First-principles data

r²SCAN gives CuPd [Pm3̄m] (in tension along [111], other stresses relaxed) (remark: past the first instability in r2SCAN) a true tensile stress (at 25% tensile strain) of 16.1 GPa.
LAK with a full core hole on r²SCAN geometries gives an O atom (neighbours Ga at 1.90 Å (which has 4 O), Ga at 1.93 Å (4 O), Zn at 2.04 Å (4 O), In at 2.33 Å (5 O); 3.16 Å from the defect) at an O vacancy (charge 0; the missing O was bonded to 2 In and 2 Zn; nearest metals In at 1.5 Å, Zn at 1.8 Å, Zn at 2.2 Å, Ga at 3.0 Å and In at 3.1 Å) in amorphous In-Ga-Zn-O (In:Ga:Zn = 1:1:4) (1 eV broadening, energy scale calibrated to ZnO's measured peak) (remark: such values missed their lab check; a learned potential made the glass) an onset of the O K-edge absorption (where the cross-section reaches 0.25 Mb) of 532.66 eV, a centroid of the O K-edge absorption (over 528 to 548 eV) of 538.71 eV, a peak energy of the O K-edge absorption (1st of 2 peaks) of 534.7 eV and a peak energy of the O K-edge absorption (2nd of 2 peaks) of 539.2 eV.
r²SCAN+rVV10 gives a T-phase (P42/nmc) ZrO₂ (101) film with 6 layers of metal ions and vacuum on both sides (indexed on a 3.6 × 3.6 × 5.2 Å cell, bare, doped with 2 Ga for Zr and 1 O vacancy per 45 Å² cell, dopants in the second cation layer) (remark: not checked against measurements) a mean effective coordination number of Ga of 4.4, a mean bond length of Ga of 1.924 Å, a mean Bader charge of Ga of 1.97 e, a shortest distance from Ga to Ga of 3.49 Å, a shortest distance from Ga to O vacancy of 2.42 Å and a mean change in the bond vectors far from the dopants of 0.05 Å.
HSE06 on r²SCAN geometries predicts that Sn-doped BAs (F-43m, 3.12% of B sites substituted, 1.1×10²¹ cm⁻³) (periodic array of neutral dopants, at the undoped r2SCAN lattice, no spin-orbit coupling) (remark: not checked against measurements) has a number of free electrons per dopant of 1 and a calculated band gap of the undoped host of 1.820 eV.
HSE06 gives N on Si's site with added H near the interface of SiO2 on Si0.75Ge0.25(001) strained to Si (3.8 Å into the Si0.75Ge0.25 from interface 1) (remark: one site in one model; this method missed its lab check) an isotropic Si-29 hyperfine coupling of the atom with the most spin (charge state -1) of -444.7 MHz.
r²SCAN+rVV10 gives a perovskite CaTiO₃ supercell of 8 formula units with 1 Ti replaced by In and another 1 by Ta (lowest arrangement found, stress-free, space group P1, pseudocubic axes a ≤ b ≤ c) (remark: not checked against measurements) a lattice constant a of 3.837 Å, a lattice constant b of 3.853 Å, a lattice constant c of 3.865 Å, a volume per formula unit of 57.13 Å³, a mean bond angle at the anions that join octahedra of 151.7 degrees and a largest deviation of a cell angle from 90° of 1.3 degrees.
RPBE on rescaled r²SCAN geometries predicts that an unsupported (101̄0) film with a thickness of 1.12 nm, made of molybdenum monophosphide (MoP) [P6̄m2] (8 atomic layers, unlike faces with the top one P-terminated, with 9.7 O atoms/nm² adsorbed in an ordered layer on the top face, 300 K, current along [1-210]) (remark: not checked against measurements) has a ballistic conductance per width of 7.11 G₀/nm, a ballistic conductance per cross-sectional area of 0.488 ×10¹⁵ S/m², a ratio to the bulk's ballistic conductance per area of 0.808, a ratio to the bulk's conductivity (at the same constant relaxation time) of 0.597 and a ratio to the clean film's ballistic conductance (along the same crystal direction) of 0.871.
TASK on r²SCAN geometries gives InGaZnO4 (R3m) with Hf on 4% of the Zn sites (4.9×10²⁰ cm⁻³) (crystal with Ga and Zn in separate layers, periodic array of neutral dopants, at the undoped r2SCAN lattice, no spin-orbit coupling) (remark: not checked against measurements) a mean energy of the Hf d level in the conduction band (above the valence band edge) of 5.89 eV, a bottom of the Hf d level in the conduction band (above the valence band edge) of 5.78 eV, a top of the Hf d level in the conduction band (above the valence band edge) of 5.99 eV, a filling of the Hf d level in the conduction band of 0.0 % and a share on Hf of the Hf d level in the conduction band of 41 %.
r²SCAN+rVV10 predicts that the reaction Cl* + H* → HCl(g) (recombinative desorption) at the two atoms of one dimer (Si-Cl and Si-H) on otherwise bare Si₀.₅Ge₀.₅(001)-2×1 (2.46 nm² cell) (remark: one random arrangement of the alloy; the saddle may be that of another motion) has a Cl-H distance at the transition state (a bond that the reaction forms) of 1.28 Å, a Si-H distance at the transition state (a bond that the reaction breaks) of 4.39 Å, a Si-Cl distance at the transition state (a bond that the reaction breaks) of 3.47 Å and a lower bound on the transition state's imaginary frequency of 23 cm-1.
HSE06 predicts that a hafnium-on-yttrium substitution neighboring a fluorine-on-oxygen substitution (Hf_Y–F_O) in cubic yttrium sesquioxide (charge -2, spin 1, on the Y site with 6 O at a mean 2.28 Å, about C1 symmetry, nucleus: Y with 5 O at 2.26 to 2.34 Å and 1 F at 2.32 Å, 3.69 Å from the atom with the most spin) has a net spin on the atom (in its Voronoi cell) of 0.048 electrons, a net s spin on the atom (in its PAW sphere) of 0.005 electrons, a net p spin on the atom (in its PAW sphere) of 0.012 electrons, a net d spin on the atom (in its PAW sphere) of 0.016 electrons and a net f spin on the atom (in its PAW sphere) of 0.001 electrons.
r²SCAN gives osmium diffusion by exchange with a vacancy in iridium(IV) oxide (IrO₂) [P4₂/mnm] (on Ir's site, paired with a vacancy of Ir) a Bader charge of Os (in the lowest state) of 2.44 e, a magnetic moment of Os (in the lowest state) of 0 μB, a relaxation volume (in the lowest state) of -2.0 Å³ and a shortest Os-O distance (in the lowest state) of 1.82 Å.
rev-vdW-DF2//r²SCAN+rVV10 predicts that SiMe3Cl adsorbed on chlorinated α-Al2O3(0001), with 5.1 terminal Cl and 5.1 bridging OH per nm² (coverage 0.73 per nm², intact) (remark: not checked against measurements) has an adsorption energy (negative if bound) of -0.32 eV.
binary-encounter-Bethe (BEB) theory on G0W0 levels//ωB97X-D3(BJ) predicts that gaseous SnF2I (name: difluoroiodotin) (remark: not checked against measurements) has a total electron-impact ionization cross section at 10 eV of 0.00128 Å², a total electron-impact ionization cross section at 12 eV of 0.527 Å², a total electron-impact ionization cross section at 15 eV of 1.85 Å², a total electron-impact ionization cross section at 20 eV of 4.34 Å², a total electron-impact ionization cross section at 30 eV of 7.65 Å² and a total electron-impact ionization cross section at 50 eV of 10.1 Å².
HSE06 on r²SCAN geometries gives a Ga atom (bonded to 4 O; 3.88 Å from the defect) at an O vacancy with one H 4.0 Å away (charge +1; as H on metal; the missing O was bonded to 3 Ga; the metals nearest to the vacant site are Ga at 1.7 Å, Ga at 2.1 Å, Ga at 2.4 Å, Ga at 3.0 Å and Ga at 3.4 Å) in amorphous ternary oxide containing gallium and zinc in a mole ratio of 5 to 1 (remark: such values missed their lab check; a learned potential made the glass; includes a lasting rearrangement of the glass) a quadrupole coupling C_Q of ⁷¹Ga of -6.4 MHz.
HSE06 gives a magnesium-site vacancy neighboring a nitrogen-on-oxygen substitution (V_Mg–N_O) in magnesium monoxide (MgO) (charge +1, spin 1, about Cs symmetry, nucleus: O with 5 Mg at 2.00 to 2.07 Å, 2.97 Å from the atom with the most spin) an isotropic ¹⁷O hyperfine coupling a of -2.06 MHz, an axial ¹⁷O hyperfine coupling b (A∥ = a + 2b) of -1.41 MHz, a quadrupole coupling eQVzz/h of ¹⁷O of 1.06 MHz, a field-gradient asymmetry η of 0.38, a net spin on the atom (in its Voronoi cell) of 0.013 electrons and a net s spin on the atom (in its PAW sphere) of 0.001 electrons.
r²SCAN ΔSCF on r²SCAN+rVV10 geometries gives a Zr atom (in C7H11NZr; bonded to N and 5 C, and to 3 O of the surface) of the adsorbed product of the step O-H* + O-Zr(C5H5)(NMe2)2* → (O)2Zr(C5H5)(NMe2)* + HNMe2 (earlier: ZrCp(NMe2)3 binds at O-H and loses NMe2 as HNMe2) on La₂O₃(0001) (hexagonal, hydroxylated, 10.0 OH/nm²) (coverage 0.83 per nm²) (remark: not checked against measurements; one of several forms of this termination; the surface is metastable, as it has a lower form; the product may have lower forms; a little less sure, as it converged slowly; less sure for a transition metal in a compound) a core-level Zr 3d5/2 binding-energy shift (relative to Zr bonded to 3 N and 5 C in gaseous ZrCp(NMe2)3) of -1.25 eV and a final-state (screening) part of the Zr 3d5/2 shift (relative to Zr bonded to 3 N and 5 C in gaseous ZrCp(NMe2)3) of -0.60 eV.
DD-PBE0 on HSE06 geometries gives a hafnium-on-aluminum substitution neighboring a carbon-on-nitrogen substitution (Hf_Al–C_N) in aluminium nitride (AlN) (charge +1, spin 1/2, about C3v symmetry, nucleus: N with 4 Al at 1.89 to 1.90 Å, 2.94 Å from the atom with the most spin, mean of 3 alike) an isotropic ¹⁴N hyperfine coupling a of 5.03 MHz, an axial ¹⁴N hyperfine coupling b (A∥ = a + 2b) of 3.03 MHz, a quadrupole coupling eQVzz/h of ¹⁴N of 0.20 MHz and a net spin on the atom (in its Voronoi cell) of 0.054 electrons.
r²SCAN+rVV10 predicts that fluorinated anatase TiO₂(101) with 5.2 terminal and 5.2 bridging F per nm², after replacement of 3.4 O per nm² by 2 F each (1.16 nm² cell) (remark: a rebuilt layer, which a real surface needn't reach; from a provisional projection) has a mean F-Ti ICOHP (added F bonded to 1 Ti) of -6.44 eV and a mean F-Ti bond order ICOBI (added F bonded to 1 Ti) of 0.98.
HSE06 on r²SCAN geometries predicts that a Zn atom (bonded to 4 O; 3.29 Å from the defect) at an O vacancy holding one H (charge +1; as H on metal; the missing O was bonded to 1 In and 3 Zn; nearest metals Zn at 2.0 Å, Zn at 2.1 Å, In at 2.4 Å, Zn at 2.8 Å and Zn at 3.4 Å) in amorphous ternary oxide containing indium and zinc in a mole ratio of 1 to 3 (remark: such values missed their lab check; a learned potential made the glass) has a quadrupole coupling C_Q of ⁶⁷Zn of 15.8 MHz.
ωB97M-V/SMD//B3LYP-D4 with no outer waters predicts that aqueous [Ba(C2H3O2)(H2O)8]⁺ (tricapped trigonal prismatic, singlet, ligand bound by 1 carboxyl O; ligand, in any protonation state: acetate) has an intrinsic atomic orbital charge on Ba of 1.82 e, an intrinsic atomic orbital charge on the acetate ligand of -0.83 e, a mean intrinsic atomic orbital charge per water ligand of 0.00 e and an intrinsic atomic orbital charge on the most positive H of 0.422 e.
HSE06 gives a mercury-on-titanium substitution (Hg_Ti) in tetragonal strontium titanium trioxide (net spin 1 μB at charge +1 and 0 μB at charge 0, in a metastable form at charge +1) (remark: one charge is never the lowest (negative U); depends on the cell's size; may include a distortion of the host itself; such barriers missed their lab check, and real ones can be far lower) a classical capture barrier from the configuration-coordinate curves (electron capture at charge +1) of 0.46 eV, a Marcus capture barrier (electron capture at charge +1) of 0.39 eV and a Marcus capture barrier (hole capture at charge 0) of 0.00 eV.
r²SCAN with semicore states predicts that an In atom (bonded to 5 O at 2.05 to 2.41 Å) in amorphous In-Ga-Zn oxide (In:Ga:Zn = 2:3:1) (defect-free, quenched sample 5) (remark: such values missed their lab check, which had only other elements; a learned potential made the glass) has a quadrupole coupling C_Q of ¹¹⁵In of -215 MHz.
optB86b-vdW on r²SCAN geometries gives copper diffusion by exchange with a vacancy in niobium disilicide (NbSi₂) [P6₂22] (on Si's site, paired with a vacancy of Si, rich limits set by the pure elements or spontaneous vacancies, ignoring other compounds) (remark: the same calculation in r2SCAN missed its lab check; diffusion in real samples may be far faster) an activation energy of diffusion with equilibrium vacancies (Nb-rich) of 2.50 eV and an activation energy of diffusion with equilibrium vacancies (Si-rich) of 3.30 eV.
LDA predicts that anatase-phase TiO₂ in which 1 Zn and 2 Sb replace Ti atoms in a cell of 16 formula units (lowest arrangement found, stress-free, space group C2, the ideal anatase cell's axes a ≤ b) (remark: the same calculation in r2SCAN+rVV10 missed its lab check) has a soft-mode frequency along a of 254 cm-1, a soft-mode frequency along b of 254 cm-1, a soft-mode frequency along c of 320 cm-1, a soft-mode share of the ionic permittivity along a of 0.20, a soft-mode share of the ionic permittivity along b of 0.20 and a soft-mode share of the ionic permittivity along c of 0.11.
r²SCAN+rVV10//rev-vdW-DF2 gives HCOO adsorbed on Rh(111) precovered with 9.9 F per nm² (1.01 nm² cell) (remark: the same calculation in rev-vdW-DF2 missed its lab check on clean surfaces; the slab's lower magnetic state isn't used) a formation energy (against H2O(g), CH4(g) and H2(g)) of 1.44 eV and a change in adsorption energy from the clean surface (positive if weaker) of 0.27 eV.
rev-vdW-DF2 gives a 2-atom Re nanocluster on β-Si₃N₄(101̄0) whose surface holds 4.5 NH₂ and 4.5 NH per nm² (unreacted with the surface) (remark: the same calculation in r2SCAN+rVV10 missed its lab check; may include a change of the surface itself; the flat form isn't level) an energy of the heaped or upright form less the flat-lying form of -0.03 eV.
PBEsol predicts that the band of the O-H stretch of OH bonded to Hf (the highest in wavenumber of 3 such; one mode per cell) at the reacting site before the step Hf-O-H* + TiCl4 → Hf-O-TiCl3* + HCl (earlier: HfCl4 binds at O-H and loses Cl as HCl, then H2O replaces the grafted group's Cl with OH, releasing HCl (three times)) on α-cristobalite SiO2(101) with 4.9 single silanols per nm² (1.6 nm² cell) (remark: not checked against measurements) has an infrared intensity (per cell, field normal to the surface) of 110 km/mol.
RPBE on rescaled r²SCAN geometries predicts that a freestanding NW (wire axis ∥ [001], D = 0.43 nm) of titanium trialuminide (Al₃Ti) [I4/mmm] (D022 structure, 8 atoms per repeat, as Al6Ti2) (remark: this method missed its lab check on elements' work functions; partly reconstructed from the ideal cut) has a work function of 3.62 eV.
r²SCAN gives an O atom (bonded to 2 In and 2 Zn; 2.88 Å from the defect) at an O vacancy holding one H (charge +1; as H on metal; the missing O was bonded to 3 In and 1 Zn; nearest metals In at 2.0 Å, Zn at 2.2 Å, In at 2.2 Å, In at 2.7 Å and Zn at 3.3 Å) in amorphous ternary oxide containing indium and zinc in a mole ratio of 2 to 1 (remark: such values missed their lab check; a learned potential made the glass) a quadrupole coupling C_Q of ¹⁷O of 3.16 MHz and a field-gradient asymmetry η of 0.60.
r²SCAN+rVV10 gives a shorted capacitor of polar (Pca21) Hf0.5Zr0.5O2 (001) between Ti-ended TiN(111) electrodes (8 cation planes thick, ordered alloy, rock-salt TiN strained to fit the film, abrupt single-domain model, polarization counted from cubic fluorite, with W in place of all the outermost cations and 1 O added for each outermost cation at its top interface, polarized toward the top interface, planes counted from the interface that the polarization points away from) (remark: not checked against measurements) an out-of-plane polar cation-anion offset in cation plane 8 of 0.05 Å.
RPBE + transition-state theory with a kT/h prefactor gives a regular Ge–O bond in the interfacial region of GeO₂ on Ge(001) (1.4 Å into the amorphous GeO2 from interface 1, total charge 0, reaction: Ge-O + H2 → Ge-H + H-O) (remark: one path at one site in one model; may include a change elsewhere in the stack; not checked against measurements) a log10 of the zero-point-corrected forward rate per second (at 125 °C) of -7.2, a log10 of the zero-point-corrected forward rate per second (at 400 °C) of 1.2, a log10 of the zero-point-corrected reverse rate per second (at 125 °C) of -8.6 and a log10 of the zero-point-corrected reverse rate per second (at 400 °C) of 0.4.
TASK predicts that a vacant C site near the interface of Al₂O₃ on 4H-SiC(0001) (1.4 Å into the 4H-SiC from interface 1, the Si face, (0001), of 4H-SiC against Al2O3, at a site bonded to 4 Si) (remark: one site in one model; the same calculation in HSE06 missed its lab check) has a transition level above valence band of 4H-SiC (0/-2) of 2.62 eV.